Calculated properties

We ran PBEsol on r²SCAN+rVV10 geometries on a t-ZrO2 (101) slab in vacuum (P42/nmc, 3 cation layers) (indexed with a = 3.6 Å, b = 3.6 Å, c = 5.2 Å, 4 × (O → 2 F) per 45 Å² surface cell on each side) (remark: not checked against measurements; it may have no barrier to the lower form; only metastable) and found that its E_surf (mean of both faces, relative to the crystal and free HF and H2O at 0 K) is -0.67 J/m2, its E_form referenced to monoclinic P21/c bulk and free molecular HF and H2O at 0 K is -238.6 meV per cation, its reaction energy ΔEr of the pristine film with HF, releasing H2O, per O replaced by 2 F (negative if favourable) is -1.315 eV and its absolute electrostatic potential energy difference between the vacuum regions on either side of the slab is 0.00 eV.
We ran LAK on r²SCAN geometries on an O atom (bonded to 3 In; 1.68 Å from the defect) at interstitial H (charge -1; as a hydroxyl; nearest metals In at 2.6 Å, In at 2.6 Å, In at 2.8 Å, In at 2.9 Å and In at 3.0 Å) in amorphous In2O3 (remark: such values missed their lab check; a learned potential made the glass; it may ionize in a larger cell; metals trap two of the electrons, and in HSE06 such forms are almost never as stable as charge +1; includes a lasting rearrangement of the glass) and found that its oxygen-17 quadrupolar coupling C_Q is 4.59 MHz.
When the gas-phase reaction AlEt3 → AlHEt2 + C2H4 is calculated with ωB97M(2)//PBE0-D3(BJ) (remark: the same calculation in ωB97M-V missed its lab check), the ΔH‡ (298 K), one step is 128.3 kJ/mol.
When Cu2Sb [P4/nmm] is calculated with r²SCAN + Boltzmann transport (remark: this method missed its lab check), the electron mean free path in the a direction at 295 K, as the ρλ product over the electron-phonon resistivity is 12.3 nm, the phonon-limited electron mean free path at 295 K along the c axis, calculated as ρλ divided by the phonon-limited resistivity is 12.9 nm, the current-weighted electron mean free path along the a axis at 295 K is 12.9 nm and the λe along c (current-weighted, T = 295 K) is 13.2 nm.
We ran G₀W₀@r²SCAN + r²SCAN relaxation energies on a La-on-Si substitution in 3C-silicon carbide [F-43m, cubic] (remark: a lower state may be missing; less sure for a partly filled d or f shell; not converged with the cell's size; not checked against measurements) and found that its (0/+) CTL above the VBM is 0.84 eV.
When interstitial C next to interstitial H in diamond cubic Si [Fd-3m] (net spin 1 μB at charge 0 and 0 μB at charge -1) is calculated with HSE06 hybrid DFT (remark: such barriers missed their lab check, and real ones can be far lower), the electron capture barrier Eb (classical, CCD, initial charge state q = 0) is 0.02 eV, the Marcus barrier for conduction-band electron capture by the 0 charge state is 0.02 eV and the non-radiative hole-capture barrier by Marcus theory, starting from charge state -1 is 0.93 eV.
We ran r²SCAN+rVV10 on F/Ge(100), coverage 1.6 F nm⁻², adsorbed on the clean p(2×2) buckled-dimer reconstruction (surface area of 1.28 nm² per cell) (remark: from a provisional projection) and found that its average ICOHP of the F-Ge bonds for added F coordinated to 1 Ge is -6.75 eV and its mean F-Ge bond order (ICOBI) for added F bonded to 1 Ge is 0.66.
When an O atom (bonded to 1 In and 4 Zn; 2.94 Å from the defect) at an O vacancy (charge 0; the missing O was bonded to 2 In and 2 Zn; nearest metals Zn at 1.5 Å, In at 1.9 Å, In at 2.4 Å, Zn at 2.6 Å and Zn at 3.0 Å) in amorphous In-Zn oxide (In:Zn = 1:3) is calculated with LAK on r²SCAN geometries (remark: such values missed their lab check; a learned potential made the glass; it may ionize in a larger cell; includes a lasting rearrangement of the glass), the oxygen-17 quadrupolar coupling C_Q is 2.07 MHz.
We ran r2SCAN meta-GGA on C_O in the TiN(001)/m-HfO2(010)/TiN(001) stack (2.2 Å from the outermost atomic plane of the electrode at interface 1, coordinated by 3 Hf and 1 Ti, 9.4×10¹³ cm⁻²) (remark: one site in one model; includes another atom's leaving its site; includes a wider rearrangement of the stack; not checked against measurements) and found that its formation energy at the electrode Fermi level, referenced to graphite and molecular O2 is 4.71 eV.
We ran ωB97M-V/SMD//B3LYP-D4 on the second intermediate in the aqueous cleavage of the Si-Si bond of Si(OH)3-SiH3 (a cluster model of silicon) by OH⁻ (6 further explicit waters, etchant at 1 mol/L, associative path; at this point: with the bond broken and a new group on the center) and found that its IAO-derived charge of the silicon center is 1.93 e and its partial charge on the leaving silicon from intrinsic atomic orbital analysis is -0.28 e.
When N on O's site next to S on O's site in alpha-quartz SiO2 [P3221] (charge -1, atom: S with 2 Si at 2.05 to 2.14 Å, part of the defect) is calculated with r2SCAN meta-GGA, the S Bader charge q (ground state) is -1.40 e.
When a surface Zn atom (bonded to 3 O, and to N of the adsorbate; 1.6 Å below the adsorbate-free surface's top heavy atom) beside reacted SiH(NMe2)3 (split into C6H18N3Si (on O and Zn) and H (on Ga)) on bare amorphous InGaZnO4 (coverage 0.86 per nm²) is calculated with r²SCAN ΔSCF on r²SCAN+rVV10 geometries (remark: its lab check passed, but had no case like this; one small patch, and a learned potential made the glass; other products may be lower), the Zn 2p3/2 binding energy shift relative to the substrate peak is 0.09 eV, the Zn 2p3/2 CLS in the initial-state approximation, relative to the substrate peak is 0.06 eV and the Zn 2p3/2 XPS shift due to final-state effects, measured from the substrate's own peak is 0.03 eV.
We ran TASK on r²SCAN geometries on SiGe (F-43m) with Sb on 6.25% of the Ge sites (1.5×10²¹ cm⁻³) (ordered alloy, periodic array of neutral dopants, at the undoped r2SCAN lattice, no spin-orbit coupling) (remark: not checked against measurements) and found that its EF − EC (rigid-band approximation, undoped host at the same electron concentration) is 0.369 eV and its rigid-band DOS at EF of the host at the same n-type carrier concentration is 6.4e+21 per eV per cm³.
When the splitting of surface-bound Si2H6 into 2 surface-bound SiH3 fragments on the (110) face of molybdenum already carrying 4.5 N(CH3)2 per square nanometer (in-plane cell area 1.12 nm²) is calculated with r²SCAN+rVV10//rev-vdW-DF2 (remark: the same calculation in rev-vdW-DF2 missed its lab check on clean surfaces' barriers; it may split as it lands; only an estimate, as no saddle converged), the activation energy (Ea) relative to the adsorbed reactant state is 0.70 eV.
When gas-phase negative ion formation via e⁻ + CoCl2(OH) → CoCl(OH) + Cl⁻ is calculated with ωB97M-V//ωB97X-D3(BJ) (remark: not checked against measurements), the thermodynamic energy threshold E_thr at 0 K is -1.75 eV.
When [Au(H2O)4]³⁺ + C2H7NO ⇌ [Au(C2H8NO)(OH)(H2O)2]³⁺ + H2O in water (ligand, in any protonation state: ethanolamine) is calculated with r²SCAN-D4/SMD//B3LYP-D4 with no outer waters (remark: the same calculation in ωB97M-V/SMD missed its lab check; the method's mean absolute error on like measurements is 8.8 log units; a structure keeps a stray imaginary mode), the log10 of the complex formation constant at 25 °C is 30.5.
We ran r²SCAN+rVV10 on the reaction Si-F + HF → Si-F + HF of one molecule with one Si-F bond in fluorinated silicate glass (SiOF) containing 7 at.% F (Si36F8O68 cell) (at one 1.58 Å bond picked for a low transition state, with the attacked Si bonded to F at 1.58, O at 1.60, O at 1.61 and O at 1.61 Å, and the leaving F to Si at 1.58 Å, the 2nd of 2 such) (remark: barely checked against measurements; the glass is a bond-switching model; probably about 0.2 eV too low, to judge by coupled cluster on molecules) and found that its transition-state energy relative to the gas-phase molecule and pristine glass is 1.03 eV and its Ea (from the molecule's lowest state next to the bond) is 1.50 eV.
We ran ωB97M-V/SMD//B3LYP-D4 on aqueous Si–N cleavage of the Si(NH2)3-NHSi(NH2)3 cluster model of SiN_x with water as the reactant and H3PO4 as the promoter (1 M etchant, 3 more waters treated explicitly, associative channel) (remark: this method missed its lab check) and found that its ΔG of the reactant complex vs. separated reactants (25 °C) is -32.4 kJ/mol, its ΔG of TS1 for Si-O bond formation at 25 °C with respect to the separate reactants is -4.0 kJ/mol, its ΔG of the first intermediate (adduct) vs. separated reactants at 25 °C is -25.5 kJ/mol, its Gibbs energy ΔG of the 2nd intermediate (addition complex) relative to the infinitely separated reactants at 25 °C is -37.6 kJ/mol, its ΔG‡ for H transfer via TS3 measured from the separated reactants at 25 °C is -22.7 kJ/mol and its Gibbs free energy change for forming the third intermediate (adduct) from the isolated reactants at 25 °C is -57.0 kJ/mol.
We ran LAK on r²SCAN geometries on an O atom (bonded to 1 In and 3 Zn; 2.63 Å from the defect) at an O vacancy (charge +2; the missing O was bonded to 1 In and 3 Zn; nearest metals Zn at 2.0 Å, In at 2.3 Å, Zn at 2.4 Å, Zn at 2.5 Å and In at 3.6 Å) in In-Ga-Zn oxide (amorphous, 5:1:6 metal atomic ratio) (remark: such values missed their lab check; a learned potential made the glass) and found that its oxygen-17 quadrupolar coupling C_Q is -3.28 MHz.
When the reaction O-H* + Hf(NEtMe)4 → O-Hf(NEtMe)3* + HNEtMe (Hf(NEtMe)4 = tetrakis(ethylmethylamido)hafnium) on amorphous Al2O3 with 7.2 OH per nm² (2.22 nm² cell, gas at 10 Pa) is calculated with transition-state theory on ωB97M-V//r²SCAN+rVV10 (remark: r2SCAN+rVV10 missed its lab check on sticking probabilities; an upper limit; no saddle was found; one patch of a glass that a learned potential made; the slab has a lower form; with estimated vibrations), the log10 of the reaction probability per impingement at T = 250 °C is 0.0.
We ran r²SCAN ΔSCF on r²SCAN+rVV10 geometries on an N atom (bonded to 2 C and Si, and to Hf of the surface) of intact adsorbed SiMe2(NMe2)2 on a-HfO2 functionalized with OH at 6.7 groups/nm² (at a coverage of 0.84/nm²) (remark: not checked against measurements; one small patch, and a learned potential made the glass) and found that its ΔBE(N 1s) relative to N bonded to 2 C and 1 Si in Me2Si(NMe2)2(g) is -0.34 eV, its ΔBE_initial(N 1s) vs. N bonded to 2 C and Si in SiMe2(NMe2)2(g) is 1.06 eV and its final-state contribution to the N 1s binding-energy shift relative to N bonded to 2 C and Si in gas-phase SiMe2(NMe2)2 is -1.40 eV.
When Ge–Ge bond cleavage in the SiGe cluster model GeH(GeH3)(SiH3)-GeH3 by F⁻ in aqueous solution (explicit solvation by 3 extra waters, 1 molar etchant, direct channel, not via an adduct) is calculated with ωB97M-V/SMD//B3LYP-D4 (remark: this method missed its lab check; no saddle was found, so a constrained structure stands in for it), the Gibbs energy at 25 °C of transition state 1 (Ge–F formation with Ge–Ge scission) with respect to the infinitely separated reactants is 147.5 kJ/mol.
We ran r2SCAN meta-GGA on an O atom (bonded to 1 In and 2 Zn; to 1 In and 3 Zn without the defect; 2.92 Å from the defect) at an O vacancy holding one H (charge +1; as H on metal; the missing O was bonded to 3 In and 1 Zn; nearest metals In at 2.1 Å, In at 2.3 Å, Zn at 2.3 Å, In at 2.4 Å and Zn at 3.2 Å) in In-Ga-Zn oxide (amorphous, 4:2:3 metal atomic ratio) (remark: not checked against measurements; a learned potential made the glass; without the cell's charged background, about 0.2 eV higher per unit of positive charge; with the core hole its sign may differ) and found that its ΔEB(O 1s, initial state) with respect to the pristine-film O average is -0.46 eV and its O 1s binding energy shift without final-state effects, relative to the same atom in the absence of the defect is 0.08 eV.
We ran HSE06 on r²SCAN geometries on a Ga atom (bonded to 4 O; 3.81 Å from the defect) at an O vacancy (charge 0; the missing O was bonded to 3 In and 1 Zn; nearest metals Zn at 1.6 Å, In at 2.0 Å, In at 2.2 Å, In at 2.4 Å and In at 3.6 Å) in amorphous In-Ga-Zn oxide (In:Ga:Zn = 5:1:3) (remark: such values missed their lab check; a learned potential made the glass; it may ionize in a larger cell) and found that its C_Q (e²qQ/h) of ⁷¹Ga is 14.7 MHz.
When an O atom (neighbours Ga at 1.86 Å (which has 5 O), In at 2.04 Å (5 O), In at 2.14 Å (6 O); H at 2.26 Å; 2.26 Å from the defect) at interstitial H (charge -1; as H on metal; nearest metals Ga at 1.5 Å, Ga at 2.1 Å, In at 2.8 Å, Ga at 2.8 Å and In at 2.9 Å) in non-crystalline In-Ga oxide of metal composition In:Ga = 1:2 is calculated with r²SCAN ΔSCF (remark: not checked against measurements; a learned potential made the glass; usually not the lowest form at this charge; without the cell's charged background, about 0.2 eV higher per unit of positive charge), the O 1s chemical shift in binding energy, referenced to the average of all O sites in the defect-free film is -0.35 eV.
When NiSi (010) face, MnP-type, carrying 7.9 deposited oxygen atoms per square nanometre, put down at random and annealed (mean value from 2 model surfaces, 114 Å² per periodic surface cell) is calculated with LAK + Boltzmann transport (remark: the same calculation in r2SCAN missed its lab check on pure metals), the degree of diffuse electron scattering, 1 - p (0 when purely specular) is 0.801, the Δρ·d per surface, thick-film limit, averaged over current directions is 17.43 μΩ cm nm, the (ρ_film − ρ0)·t/2 for a thick film with two identical surfaces, j ∥ [100] is 14.25 μΩ cm nm and the (ρ_film − ρ0)·t/2 for a thick film with two identical surfaces, j ∥ [001] is 20.60 μΩ cm nm.
When H atom loss from gaseous MoH3 to form MoH2 is calculated with ωB97M-V//ωB97X-D3(BJ) (remark: not checked against measurements), the 0 K bond dissociation energy is 2.46 eV.
We ran DD-RSH-CAM on B on Ga's site in zinc-blende GaP [F-43m] and found that its only stable charge state is 0.00 e.
We ran optB88-vdW//rev-vdW-DF2 on cyclo[CCH2CHCHCHCHCHCH] adsorbed on the Al-terminated (001) surface of θ-CuAl2 (remark: the same calculation in rev-vdW-DF2 missed its lab check) and found that its E_f (vs. CH4(g), H2(g)) is 8.32 eV.
When an isolated neutral He–La atom pair (lowest state identified, spin-unrestricted SCF) is calculated with scalar-relativistic r²SCAN, the ⟨S²⟩ at 1.4 Å is 3.76, the ⟨S²⟩ at 1.5 Å is 3.76, the ⟨S²⟩ at 1.6 Å is 3.75, the ⟨S²⟩ at 1.8 Å is 3.75, the ⟨S²⟩ at 2 Å is 3.75 and the ⟨S²⟩ at 2.2 Å is 3.75.
We ran r2SCAN meta-GGA on interstitial Be in amorphous Ta2N (initially placed in the largest voids and relaxed, averaged over sites) (remark: a learned potential made the glass) and found that its magnetic moment of Be at the saddle point of the lowest-barrier hop is 0.0 μ_B and its distance between Be and the closest neighboring atom at the saddle point of the lowest-barrier jump is 1.72 Å.
When the gas-phase electron–ReO3F collision process yielding the ReO3⁺ fragment ion, a neutral F atom and 2 free electrons is calculated with PBE0-D3(BJ)//ωB97X-D3(BJ) (remark: not checked against measurements), the thermodynamic energy threshold E_thr at 0 K is 15.98 eV.